Task: estimate the PET-OMat-S (machine-learned potential) result for a (100) slab of VRhAs (Pnma, no. 62) (9.1 Å thick film).
Answer: surface formation energy 1.5 J m-2

Task: estimate the DFT (r2SCAN) result for a (100) slab of LaRuNAs (P4/nmm, no. 129) (8.1 Å thick film).
Answer: surface formation energy 1.3 J m-2

Q: What does r2SCAN+D3(BJ)+SOC give for a (100) slab of YScGa (P4/nmm, no. 129) (6.4 Å thick film) (remark: doubtful: it includes the strain energy of another functional's geometry)?
A: The surface formation energy is 1.4 J m-2.

Task: estimate the EAM (force field) result for a (010) slab of Co5Pt6Cu (Cmmm, no. 65) (11.4 Å thick film).
Answer: surface formation energy 2.6 J m-2

Task: estimate the DFT (r2SCAN) result for a (10-10) slab of YAuO2 (P63/mmc, no. 194) (9.2 Å thick film).
Answer: surface formation energy 0.8 J m-2

Task: estimate the EAM (force field) result for a (11-20) slab of W2Al (P-3m1, no. 164) (13.3 Å thick film).
Answer: surface formation energy 1.7 J m-2

Q: What does DFT (PBEsol) give for a (001) slab of Rb2K2OBr2 (I4/mmm, no. 139) (8.6 Å thick film)?
A: The surface formation energy is 0.1 J m-2.

Q: What does DFT (r2SCAN) give for a (110) slab of MgIr4 (I4/m, no. 87) (12.9 Å thick film)?
A: The surface formation energy is 3.2 J m-2.

Task: estimate the PET-OMAD-S (machine-learned potential) result for the (100) surface of RhPdGa (I4mm) (11.6 Å film).
Answer: surface formation energy 2.0 J m-2

Task: estimate the hybrid DFT (HSE06) result for a (10-10) slab of Hf4In2BN (P-3m1, no. 164) (14.4 Å thick film) (remark: doubtful: it includes the strain energy of another functional's geometry).
Answer: surface formation energy 2.4 J m-2

Task: estimate the Stillinger-Weber (force field) result for a (010) slab of CdHgS2 (Pmc21, no. 26) (14.3 Å thick film).
Answer: surface formation energy 0.6 J m-2

Task: estimate the DFT (r2SCAN) result for a (100) slab of TaWMo (Fmm2, no. 42) (6.4 Å thick film).
Answer: surface formation energy 3.8 J m-2

Task: estimate the DFT (PBEsol) result for a (110) slab of Ti2WCu (P4/mmm, no. 123) (4.5 Å thick film).
Answer: surface formation energy 2.3 J m-2

Task: estimate the WC result for the (110) surface of Au4Ag5 (I4/mmm) (6.1 Å film) (remark: doubtful: it includes the strain energy of another functional's geometry).
Answer: surface formation energy 1.2 J m-2

Q: What does MACE-MPA-0+D3(BJ) (machine-learned potential) give for a (110) slab of LiTiSi2O6 (C2/c, no. 15) (12.6 Å thick film)?
A: The surface formation energy is 0.9 J m-2.

Q: What does r2SCAN+SOC give for a (0001) slab of Mg2RuSn (P63/mmc, no. 194) (8.6 Å thick film) (remark: doubtful: it includes the strain energy of another functional's geometry)?
A: The surface formation energy is 0.9 J m-2.